First-principles data

DFT-PBEsol gives Cs2Au2I5Br (space group Fmm2) (remark: doubtful) an enthalpy of mixing ΔH$_{mix}$ from the I4/mmm end members CsAuBr$_3$ and CsAuI$_3$ of 0.086 meV/atom.